Simulation summary

Calculations on ZrTiVSe6 (Cm) with r²SCAN+D3(BJ) yield a magnetic moment of 0.1 Bohr magnetons per atom.
Calculations on a (0 1 0)-oriented surface of Ga3Al2P4Sb (Cm) (7.9 Å thick layer) with HISS yield a valence band maximum below the vacuum level of 6.0 eV.